{"compound": "gaseous Ge(MeCp)2", "system": "name: bis(methylcyclopentadienyl)germanium", "method": "ωB97M-V//ωB97X-D3(BJ)", "E(cation//rearranged cation) − E(cation//neutral) [eV]": -0.79}
{"compound": "silicon vacancy near the interface of SiO2 with the (001) surface of relaxed Si0.25Ge0.75", "system": "8.0 Å into the Si0.25Ge0.75 from interface 1, at a site bonded to 3 Ge + 1 Si", "method": "DFT-HSE06", "remark": "one site in one model", "net spin polarization N↑ − N↓ in charge state -3 [μ_B]": 1, "nearest Ge–Ge spacing across the vacancy for q = -3 [Å]": 3.21, "peak single-atom spin from Hirshfeld population analysis, on Ge, in the -3 charge state [μ_B]": 0.20}
{"compound": "CH3N(CH3)CH2CHN(CH3)CH3(a) → CH3N(CH3)CH2CH(a) + N(CH3)2(a), CoSi2(110), Co/Si termination", "method": "harmonic transition-state theory on rev-vdW-DF2", "remark": "this method missed its lab check on barriers", "200 °C forward rate constant, log10(k/s⁻¹)": 4.6, "300 °C forward rate constant, log10(k/s⁻¹)": 6.2, "400 °C forward rate constant, log10(k/s⁻¹)": 7.3, "log10 of the reverse rate coefficient in s⁻¹ per surface site at 300 °C, for unit coverages of the reacting species": -2.6}
{"compound": "Si dangling bond (backed by two O and one Si) with added CH3 near the interface of SiO2 on Si(110)", "system": "1.4 Å into the amorphous SiO2 from interface 1", "method": "DFT-HSE06", "remark": "one site in one model; the site was built around H, so may be tight; a lower structure may be missing; not checked against measurements", "passivation reaction energy (negative if exothermic) exchanging atoms with graphite and H2 molecules (Fermi level at mid-gap of Si) [eV]": -2.02, "defect passivation energy with CH4 as the reactant and 1/2 H2 as the byproduct (Fermi energy at the center of the silicon bandgap, negative if exothermic) [eV]": -0.65}
{"compound": "T-phase (P42/nmc) ZrO2 (101) film with 6 layers of metal ions and vacuum on both sides", "system": "indexed on a 3.6 × 3.6 × 5.2 Å cell, with 2 H2O taken up on each face, doped with 2 Y for Zr and 1 O vacancy per 45 Å² cell, dopants in the second cation layer", "method": "r2SCAN+rVV10", "remark": "not checked against measurements; includes a lasting rearrangement of the host; sensitive to the arrangement of H; the k-mesh can miss a band edge", "ionisation potential of the dopant-side surface [eV]": 6.12, "IE (face away from the dopants) [eV]": 6.88, "electron affinity χ on the dopant side [eV]": 1.85, "E_vac − E_CBM at the far surface [eV]": 2.61, "computed bandgap (counting any surface states) [eV]": 4.3}
{"compound": "non-crystalline In-Zn oxide of metal composition In:Zn = 1:5", "system": "Zn atom (bonded to 4 O; 2.93 Å from the defect) at interstitial H (charge -1; as H on metal; nearest metals Zn at 1.7 Å, Zn at 1.7 Å, Zn at 2.9 Å, Zn at 3.1 Å and Zn at 3.2 Å)", "method": "LAK on r2SCAN geometries", "remark": "such values missed their lab check; a learned potential made the glass; usually not the lowest form at this charge", "zinc-67 quadrupolar coupling C_Q [MHz]": -28.5}
{"compound": "c-boron nitride", "system": "interstitial As diffusion, path: the lowest for long-range travel, charge -1", "method": "DFT-r2SCAN", "remark": "a rival form or path lies close; not checked against measurements", "activation energy for migration under hydrostatic strain, volume change -1.5% [eV]": 6.715, "activation energy for migration under hydrostatic strain, volume change +1.5% [eV]": 6.703, "E_m at -2% biaxial (001) in-plane strain, most favourable orientation [eV]": 6.770, "E_m at +2% biaxial (001) in-plane strain, most favourable orientation [eV]": 6.564, "lowest migration barrier over all orientations with uniaxial stress along [110] giving -1% strain [eV]": 6.693, "lowest migration barrier over all orientations with uniaxial stress along [110] giving +1% strain [eV]": 6.653}
{"compound": "gas-phase reaction WF6 + Si(OH)3(Si(OH)3) → W(Si(OH)3)F5 + SiF(OH)3", "system": "second reactant: a molecular model of an oxygen vacancy, which is an Si-Si bond; surface modeled: silica", "method": "PBE0-D3(BJ)//ωB97X-D3(BJ)", "remark": "not checked against measurements", "298 K reaction enthalpy [kJ mol⁻¹]": -17.6}
{"compound": "antipolar orthorhombic (Pbca) Hf0.5Zr0.5O2 with Zn on 3.12% of the cation sites and compensating vacancies on 1.56% of the O sites", "system": "clamped to the polar phase's (001) plane at -2% biaxial strain, in its own lowest orientation, one quasi-random Zr16Hf15ZnO63 cell", "method": "r2SCAN+rVV10", "remark": "not checked against measurements", "smallest pseudocubic lattice constant [Å]": 4.937, "second-longest pseudocubic lattice parameter [Å]": 5.138, "longest pseudocubic lattice constant [Å]": 5.243}
{"compound": "alpha-cristobalite SiO2 (101) surface, single silanol coverage 4.9 /nm²", "system": "reaction O-Si(OEt)3* + H2O → O-Si(OH)(OEt)2* + EtOH (co-reactant's ligand exchange; following O-H* + Si(OEt)4 → O-Si(OEt)3* + EtOH; the grafted Si is bonded to one O of the surface), 1.63 nm² cell", "method": "transition-state theory on ωB97M-V//r2SCAN+rVV10 with a CCSD(T) cluster correction", "remark": "r2SCAN+rVV10 missed its lab check on barriers; a higher saddle may lie on the way", "log10 of the rate coefficient in s⁻¹ for crossing the barrier out of the adsorbed state at 300 °C": -0.7, "log10 of the rate coefficient in s⁻¹ for crossing the barrier out of the adsorbed state at 400 °C": 1.1}
{"compound": "La-for-W substitution in amorphous W36Si14N50", "system": "mean over sites", "method": "DFT-r2SCAN", "remark": "a learned potential made the glass", "Bader charge of La [e]": 1.65, "Bader region volume of the La atom [Å^3]": 18.1, "atomic magnetic moment of La [μ_B]": 0, "shortest interatomic distance from La [Å]": 2.28}
{"compound": "diamond-cubic germanium", "space_group": "Fd-3m", "system": "substitutional Co impurity, at the measured lattice, charge 0, spin 1/2, about C3v symmetry, nucleus: Ge with 1 Co at 2.38 Å and 3 Ge at 2.44 to 2.47 Å, 2.38 Å from the atom with the most spin, mean of 3 alike", "method": "r2SCAN on HSE06 geometries", "remark": "may be spin-contaminated", "spin density integrated over the atom's Voronoi cell [electrons]": -0.069}
{"compound": "SiC (carborundum)", "space_group": "F-43m", "system": "Ga_Si substitutional defect at a 30° Shockley partial with C core, Burgers vector 1/6⟨112⟩, line along ⟨110⟩, glide plane (111), core structure: glide set, with its core atoms paired along the line, one defect per 12.3 Å of line", "method": "DFT-r2SCAN", "remark": "not checked against measurements", "charge transition level ε(0/-1) at the dislocation core, relative to the bulk VBM [eV]": 0.59, "(0/-1) transition level above the bulk valence band maximum for the defect in bulk material [eV]": 0.17}
{"compound": "monoclinic hafnium(IV) oxide", "space_group": "P21/c", "system": "Rh incorporated on the Hf sublattice, charge -2, spin 1/2, about C1 symmetry, nucleus: O with 2 Hf at 2.00 to 2.09 Å and 1 Rh at 2.12 Å, 2.12 Å from the atom with the most spin", "method": "DD-PBE0 on HSE06 geometries", "¹⁷O isotropic hyperfine coupling constant [MHz]": -19.6, "electron–nuclear dipolar coupling constant T for ¹⁷O (A∥ = A_iso + 2T) [MHz]": -2.29, "quadrupolar coupling constant χ of oxygen-17 [MHz]": -3.14, "spin density integrated over the atom's Voronoi cell [electrons]": 0.014}
{"compound": "bare Si(001) slab with the (2×1) reconstruction", "system": "band of the scissor of GeH2 bonded to Ge (mixed with the scissor of GeH2 bonded to two Ge; one mode per cell) at the reacting site after the step Ge2H6(g) → Ge2H5* + H* (at neighbouring atoms of two dimers in one row (bare Si and bare Ge)), 2.4 nm² cell", "method": "rev-vdW-DF2", "remark": "the product may have lower forms", "harmonic vibrational frequency [cm^-1]": 800}
{"compound": "single Co adatom on the Rh(110) surface", "method": "transition-state theory on PBEsol", "remark": "the same calculation in r2SCAN+rVV10 missed its lab check on barriers; the prefactor is assumed, and may be tenfold off", "exchange frequency per pathway with a surface atom at 25 °C [s⁻¹]": 0.013, "exchange frequency per pathway with a surface atom at 100 °C [s⁻¹]": 9.3, "exchange frequency per pathway with a surface atom at 250 °C [s⁻¹]": 17000, "exchange frequency per pathway with a surface atom at 400 °C [s⁻¹]": 1.1e+06}